Simulation summary

Task: estimate the HSE06+D3(BJ) result for a W vacancy near the amorphous HfO2/monolayer WSe2 interface (3.2 Å into the monolayer WSe2 from interface 1, at a site bonded to 6 Se) (remark: one site in one model; the carrier is trapped on other atoms nearby; not converged with the cell's size; this method missed its lab check).
Answer: disproportionation energy U_eff for 2 D^q → D^(q+1) + D^(q−1), q = -2 0.36 eV

Task: estimate the ωB97M-V/C-PCM//B3LYP-D4 result for oxidation by aqueous ClO⁻ of the Ge–Ge bond in germanium modeled as a Ge(OH)3–GeH3 cluster (3 further explicit waters, etchant at 1 mol/L, one-step oxidation) (remark: this method missed its lab check; the change with temperature is unreliable; only the oxidant's O transfer was searched, and its Cl transfer may be much faster; ωB97M-V's barriers for Ge and SiGe are far above those from measured etch rates).
Answer: log10(k_Eyring/s⁻¹) per bond at 80 °C with 1 mol/L etchant 0.9

Q: What does all-electron r²SCAN ΔSCF on r²SCAN+rVV10 geometries give for a C atom (bonded to 2 H and 2 C; C-C 1.50 to 1.53 Å; one of 2 alike) of gaseous cyclohexene (isolated molecule)?
A: The XPS chemical shift of C 1s vs. C bonded to 4 H in CH4(g) is -0.35 eV.

Task: estimate the harmonic transition-state theory on rev-vdW-DF2 result for Mo(PF3)6(ads) → Mo(PF3)5(ads) + PF3(ads) on Mo3Si(110) with Si termination (remark: this method missed its lab check on barriers).
Answer: log10 of the reaction probability per gas-surface collision at 300 °C -12.1

Q: What does LAK on r²SCAN geometries give for a Zn atom (bonded to 3 O; to 4 O without the defect; 2.52 Å from the defect) at an O vacancy holding one H (charge +1; as H on metal; the missing O was bonded to 1 Ga and 3 Zn; nearest metals Ga at 1.9 Å, Zn at 2.0 Å, Zn at 2.5 Å, Zn at 2.6 Å and Zn at 3.5 Å) in amorphous Ga-Zn-O with Ga:Zn = 1:2 (remark: such values missed their lab check; a learned potential made the glass)?
A: The ⁶⁷Zn quadrupole coupling constant (C_Q) is 42.8 MHz.

Q: What does r²SCAN on r²SCAN+rVV10 geometries give for a substrate-free ZrO2 film 6 cation layers thick, cut parallel to the (101) plane of the tetragonal P42/nmc crystal (indexed on a 3.6 × 3.6 × 5.2 Å cell, with 2 H2O taken up on each face, doped with 1 La for Zr and 1 interstitial H per 45 Å² cell, dopants in the second cation layer) (remark: the same calculation in r2SCAN+rVV10 missed its lab check)?
A: The segregation energy relative to the film center (negative if favorable) is -0.417 eV per La.

Q: What does HSE06 ΔSCF on r²SCAN+rVV10 geometries give for a Ge atom (in GeH3; bonded to 3 H, and to N of the surface) of reacted GeH4 (split into GeH3 (on N) and H (on Ga)) on clean (10-10) surface of GaN (coverage 1.01 per nm²) (remark: not checked against measurements; a 3p hole stands in for the 3d one; other products may be lower)?
A: The XPS chemical shift of Ge 3d5/2 vs. Ge bonded to 4 H in GeH4(g) is -0.78 eV.

Task: estimate the r²SCAN with HSE06 band edges result for F in an interstitial position (F_i) in MgSe4Zn3 (No. 215) (an ordered alloy, with the pure elements as reservoirs) (remark: a lower state may be missing; not checked against measurements).
Answer: midgap formation energy -2.56 eV and lowest-formation-energy charge state at midgap -1 e

Task: estimate the PBEsol on rescaled r²SCAN geometries result for an isolated [111] nanowire with a diameter of 0.45 nm, made of AlOs (No. 221) (6 atoms per repeat, as Al3Os3) (remark: this method missed its lab check on elements' work functions).
Answer: Φ 4.47 eV

Task: estimate the HISS result for a P vacancy with added F near the interface of Al2O3 on In-terminated InP(001) (2.0 Å into the InP from interface 1, the upper cation-terminated (001) face of InP against Al2O3) (remark: one site in one model; one charge is only metastable; includes a wider rearrangement of the stack; the same calculation in HSE06 missed its lab check).
Answer: trap energy ET − EV for the -1/-2 transition, with respect to the InP valence band 2.00 eV

Q: What does PBE0-D3(BJ) on r²SCAN+rVV10 geometries give for the reaction Si-C + HCl → Si-Cl + H-C of one molecule with one Si-C bond in Si40C44H60 model of a-SiC:H at 42 at% H (at the bond with the lowest transition state found) (remark: barely checked against measurements; the glass is a bond-switching model; probably about 0.2 eV too low, to judge by coupled cluster on molecules; the molecule may have easier ways to react)?
A: The energy barrier relative to the most stable pre-reaction complex at the bond is 0.71 eV.

Task: estimate the HSE06 on r²SCAN+rVV10 geometries result for a 6-layer MoS2 film with layer sequence AbA CaC AbA BcB AbA BcB (sites lettered from the bottom, anions in capitals) (remark: not checked against measurements).
Answer: theoretical bandgap energy 1.5 eV

Q: What does DFT-r2SCAN give for an O atom (bonded to 2 In and 2 Zn; 3.67 Å from the defect) at an O vacancy (charge +2; the missing O was bonded to 2 In and 2 Zn; nearest metals Zn at 2.1 Å, Zn at 2.2 Å, In at 2.3 Å, In at 2.8 Å and In at 3.3 Å) in amorphous In-Zn-O with In:Zn = 1:1 (remark: such values missed their lab check; a learned potential made the glass)?
A: The NQCC C_Q for ¹⁷O is 1.50 MHz and the η (EFG) is 0.79.

Task: estimate the r²SCAN-D4/SMD//B3LYP-D4 result for the cleavage of the Si-N bond of Si(NH2)3-N(SiH3)2, a silicon nitride model cluster, by H₂O with acetic acid assistance in water (3 further explicit waters, etchant at 1 mol/L, an alternative to the lowest path found, associative path) (remark: this method missed its lab check; ωB97M-V's Si-N barriers are far below those from measured etch rates).
Answer: ΔG‡(25 °C, largest rise from reactants or any earlier minimum) 59.3 kJ/mol

Task: estimate the DFT-HSE06 result for a Be–Mg defect pair (BeC–MgC) in carbon (No. 227) (in its lowest form at each charge).
Answer: transition level ε(-/2-) measured from the VBM 3.15 eV, rate of change with pressure of ET − EV for the (-1/-2) level 4 meV/GPa and ∂(E_CBM − ε(-1/-2))/∂P 2 meV/GPa

Q: What does r²SCAN with half a core hole give for an O atom (of a hydroxyl; neighbours Ga at 1.85 Å (which has 4 O), Zn at 2.01 Å (5 O); H at 0.966 Å; 0.97 Å from the defect) at interstitial H (charge +1; as a hydroxyl; nearest metals Ga at 2.5 Å, Zn at 2.6 Å, Ga at 2.8 Å, Ga at 3.4 Å and Zn at 3.5 Å) in amorphous Ga-Zn-O with Ga:Zn = 5:1 (1 eV broadening, energy scale calibrated to ZnO's measured peak) (remark: not checked against measurements; a learned potential made the glass; includes a lasting rearrangement of the glass)?
A: The O K-edge σ_abs at peak 1 of 4 is 1.27 Mb, the σ_abs at O K-edge peak 2 of 4 is 1.08 Mb, the O K-edge XANES intensity at the top of peak 3 of 4 (as a cross section) is 0.69 Mb and the maximum cross-section of the 4th of 4 peaks in the O K-edge absorption spectrum is 0.59 Mb.

Task: estimate the BEEF-vdW on rev-vdW-DF2 geometries result for an ordered monolayer of the sulfonic acid C4H10O3S (R-SO3H → RSO3* + ½ H2, R = butyl) on bare (100) surface of TiN (4.48 molecules per nm², 2 per cell) (remark: not checked against measurements).
Answer: reaction energy per molecule relative to the uncoated surface and gas-phase molecules (negative = favorable) -2.45 eV and Φ_bare 3.14 eV

Q: What does harmonic transition-state theory on RPBE//rev-vdW-DF2 give for the reaction Zr(CH3CH(CH2)CH3)Cp2Cl* → Zr(CH3C(CH2)CH3)Cp2Cl* + H* on Al-terminated D023-ZrAl3(110)?
A: The log10 k_fwd (s⁻¹) at 200 °C is 1.4, the log10 k_fwd (s⁻¹) at 300 °C is 3.4, the log10 k_fwd (s⁻¹) at 400 °C is 4.9 and the log10 of the reverse rate constant in s⁻¹ at 300 °C, per site at unit coverages is 7.2.

Q: What does r²SCAN+rVV10 give for the reaction Al* + F* + C2H6(g) → Al(C2H5)* + HF(g) at a top Al atom (originally bonded to 3 N and 3 F) on (0001) surface of AlN with an F : top-Al ratio of 3 : 4 (1.33 nm² cell) (remark: not checked against measurements; the polar slab has an unscreened field)?
A: The ΔE_uptake of the ligand is 1.77 eV.

Task: estimate the rev-vdW-DF2 result for CH4 adsorbed on Al/Cu-terminated θ-CuAl2(101).
Answer: change in zero-point energy upon adsorption 0.02 eV, net QTAIM charge on the adsorbate -0.03 e, adsorption-induced work function change at a coverage of one adsorbate per 1.41 nm² -0.04 eV and largest harmonic frequency of the adsorbed species 3054 1/cm

Task: estimate the r²SCAN+rVV10 result for the reaction Si-H + HBr → Si-Br + H2 of one molecule with one Si-H bond in Si-rich a-SiN:H with 13 at.% H (Si52N56H16 model) (at one 1.49 Å bond picked as typical, with the attacked Si bonded to 2 H and 2 N, and the leaving H to 1 Si) (remark: this method missed its lab check on reaction energies; the glass is a bond-switching model).
Answer: ΔG_rxn (25 °C, gas-phase byproduct, each gas at 1 bar) -0.40 eV, ΔG_rxn (400 °C, gas-phase byproduct, each gas at 1 bar) -0.30 eV and ΔG_rxn (900 °C, gas-phase byproduct, each gas at 1 bar) -0.20 eV

Task: estimate the DFT-r2SCAN result for a near-interface Ge vacancy, HfO2/SiO2 on (001) Si0.75Ge0.25 strained to the Si lattice (3.1 Å into the Si0.75Ge0.25 from interface 4, the lower (001) face of Si0.75Ge0.25 against SiO2, at a site bonded to 2 Ge + 2 Si) (remark: one site in one model; one charge is only metastable; not converged with the cell's size; the same calculation in HSE06 missed its lab check).
Answer: trap energy ET − EV for the +1/0 transition, with respect to the Si0.75Ge0.25 valence band -0.11 eV

Q: What does RPBE on rescaled r²SCAN geometries give for one additional B atom incorporated in an amorphous Ta36Si14N50 matrix (mean over cells, without zero-point energy) (remark: not checked against measurements; the glass itself settled at a saddle, which makes this unsure; for H in metallic glasses such barriers are mostly above the measured ones; a learned potential made the glass)?
A: The E_perm per atom vs. α-rhombohedral B is 2.18 eV.

Q: What does PBEsol ΔSCF on r²SCAN+rVV10 geometries give for an N atom (bonded to H and 2 C, and to Ti of the surface) of intact adsorbed HNMe2 on bare anatase TiO2(101) (coverage 0.86 per nm²)?
A: The N 1s binding energy (referenced to the vacuum level of the adsorbate-free surface, calibrated to one measured line) is 405.44 eV.